{"formula": "CdHg2ZnTe4", "sg": "R3m", "xc": "PBE0", "theoretical band gap [eV]": 1.29}